First-principles data

Compound	Space group	Case	Theory	Remark	Result
amorphous In-Ga-Zn oxide (In:Ga:Zn = 1:4:1)	-	O atom (neighbours Ga at 1.82 Å (which has 4 O), Ga at 1.93 Å (5 O), In at 2.22 Å (2 O); 3.57 Å from the defect) at an O vacancy holding one H (charge -1; as H on metal; the missing O was bonded to 1 In and 2 Ga; nearest metals Ga at 1.8 Å, Ga at 2.0 Å, In at 2.5 Å, Zn at 3.3 Å and Ga at 3.4 Å)	HSE06 ΔSCF on r2SCAN geometries	not checked against measurements; a learned potential made the glass; it may ionize in a larger cell; metals trap two of the electrons, and in HSE06 such forms are almost never as stable as charge +1; without the cell's charged background, about 0.2 eV higher per unit of positive charge	oxygen 1s core-level binding energy minus its mean value in the film without defects -0.89 eV
hydroxylated monoclinic HfO2(-111), with 2.3 terminal OH and 2.3 bridging OH per nm²	-	band of the bend of OH bonded to two Hf (the 2nd highest in wavenumber of 3 such; one mode per cell) at the reacting site after the step O-H* + Si2Cl6 → O-Si(SiCl3)Cl2* + HCl (SiCl3 = trichlorosilyl), 1.3 nm² cell	DFT (PBEsol)	such values missed their lab check in r2SCAN+rVV10; the product may have lower forms	harmonic normal-mode frequency 1008 cm-1
the gas-phase silylation Sc(Me-amd)Cp2 + Si2H6 → Sc(SiH3)Cp2 + SiH3N(C(CH3)(NCH3))(CH3)	-	Me-amd: N,N'-dimethylacetamidinate	ωB97X-D3(BJ)	-	S(products) − S(reactants) at 298 K and 1 bar 17.3 J/(mol K); zero-point energy difference (products minus reactants) 3.6 kJ/mol
wurtzite GaN with Li on 8.33% of the cation sites and Ti on 16.7% of the cation sites	-	stress-free, one quasi-random Ga36Ti8Li4N48 cell	DFT-LDA	not checked against measurements	kt² 3.7 %
NiSi$_{2}$	Fm$\bar{3}$m	random distribution of Cl on the Si sublattice, Si-site fraction 4%, overall site fraction 2.9/100	DFT (PBEsol)	many defects may have changed form on relaxing	typical d$_{NN}$(Cl–Cl) 3.23 Å; typical nearest-neighbor distance from Cl to Ni 2.24 Å; typical nearest-neighbor distance from Cl to Si 2.54 Å; typical d$_{NN}$(Ni–Ni) 3.73 Å; typical nearest-neighbor distance from Ni to Si 2.30 Å; typical d$_{NN}$(Si–Si) 2.64 Å
amorphous indium-gallium oxide (1:1 In:Ga)	-	O atom (bonded to 1 In and 2 Ga; 2.77 Å from the defect) at an O vacancy holding one H (charge -1; as H on metal; the missing O was bonded to 1 In and 2 Ga; nearest metals Ga at 2.0 Å, Ga at 2.2 Å, In at 2.3 Å, In at 2.8 Å and In at 3.5 Å)	HSE06 on r2SCAN geometries	such values missed their lab check; a learned potential made the glass; metals trap two of the electrons, and in HSE06 such forms are almost never as stable as charge +1; includes a lasting rearrangement of the glass	¹⁷O quadrupole coupling constant (C_Q) -5.39 MHz
reaction of Ga(C$_{2}$H$_{5}$)$_{2}$F with HF to form Ga(C$_{2}$H$_{5}$)F$_{2}$ and C$_{2}$H$_{6}$ in the gas phase	-	-	ωB97M-V//ωB97X-D3(BJ)	-	heat of reaction ΔH at 298 K -105.9 kJ/mol; reaction Gibbs energy Δ$_{r}$G at 100 °C and 1 bar -110.2 kJ/mol; reaction Gibbs energy Δ$_{r}$G at 200 °C and 1 bar -111.5 kJ/mol; reaction Gibbs energy Δ$_{r}$G at 300 °C and 1 bar -112.7 kJ/mol; reaction Gibbs energy Δ$_{r}$G at 400 °C and 1 bar -113.8 kJ/mol
the reaction CH4* → CH3* + H* on Rh(211) precovered with 7.5 CH3 per nm²	-	1.07 nm² cell	optB88-vdW//rev-vdW-DF2	the same calculation in rev-vdW-DF2 missed its lab check on clean surfaces' barriers	E$_{a}$ from the adsorbed reactant 1.41 eV; activation energy of the reverse reaction from the separately adsorbed products 0.34 eV; apparent activation energy relative to the gas-phase reactant 1.23 eV; ΔE$_{TS}$ relative to the clean surface (gas-phase reference for both) 0.96 eV
Si(100)-(2×1), with one H on each dimer atom	-	C atom (in C5H12CuNO; bonded to 2 H, N and C) of the adsorbed product of the step Si-H* + Cu(dmap)2 → Si-Cu(dmap)* + Hdmap (dmap = 1-dimethylamino-2-propoxo), coverage 0.85 per nm²	r2SCAN on r2SCAN+rVV10 geometries	the product may have lower forms	net Bader charge of the carbon atom in the ground state 0.32 e; q$_{Bader}$(C) with the core hole (hole charge included) -0.76 e; core-hole-induced increase in the adsorbate's Bader electron count (overestimates CT) 0.26
RuSi	Pm$\bar{3}$m	Fe diffusing by the vacancy mechanism, Si-substitutional, in a pair with V_Si, rich limits at Δμ$_{i}$ = 0 or zero vacancy formation energy, whichever is reached first, without other compounds	r2SCAN meta-GGA	this method missed its lab check; diffusion in real samples may be far faster	Q with thermal equilibrium vacancies (Ru-rich limit) 3.31 eV; Q with thermal equilibrium vacancies (Si-rich limit) 3.57 eV
reaction MoH2Cp2* → MoHCp2* + H* on Mo(111)	-	-	harmonic transition-state theory on optB88-vdW//rev-vdW-DF2	the same calculation in rev-vdW-DF2 missed its lab check on barriers; an adsorbate's ring lies on the surface, and has nearly left its metal; it probably has a faster way to split	log10 of the forward rate constant in s⁻¹ at 200 °C 13.0; log10 of the forward rate constant in s⁻¹ at 300 °C 13.0; log10 of the forward rate constant in s⁻¹ at 400 °C 13.1; log10 of the reverse rate coefficient in s⁻¹ per surface site at 300 °C, for unit coverages of the reacting species 12.0
neutral W–O bond hydrolysis in WO$_{2}$(OH)–OWO$_{2}$OH (WO$_{3}$ cluster model) in water	-	extra explicit H2O: 2, medium: pure water, reaction: hydrolysis	LC-ωPBE-D3(BJ)/SMD//B3LYP-D4	this method missed its lab check; the change with temperature is unreliable; rough, as its top isn't a saddle; the metal has fewer neighbors than in many solids, so may react far more easily than its film; the metal may hold too few waters; ωB97M-V's barriers on metals are below measured ones; forms with a further bridge, which can be much lower, were left out	per-bond log10 TST rate (rate in s⁻¹) in water alone at T = 80 °C 9.2; per-bond log10 TST rate (rate in s⁻¹) in water alone at T = 160 °C 9.9